Q: What does LDA give for BaBiO2Cl (space group #63) (+2% biaxial strain in the (001) plane)?
A: The E_strain is 4.658 meV atom⁻¹ and the mean in-plane stress σ_∥ (positive = tensile) is 1.747 GPa.

Task: estimate the rev-vdW-DF2 result for Sb2O3 (space group #227) (+1% biaxial strain in the (001) plane).
Answer: E_strain 0.317 meV atom⁻¹ and mean in-plane stress σ_∥ (positive = tensile) 0.477 GPa